First-principles data

Compound; Space group; System; Functional; Wavenumber of the lowest-lying optical phonon at the Brillouin zone centre (negative if imaginary) [cm-1]
Be2PSb3Si2; C2; -; PET-OMat-S (machine-learned potential); 93.02
CIrV2; R3m; +0.5% axial strain in the [11-20] direction; r2SCAN; 117.7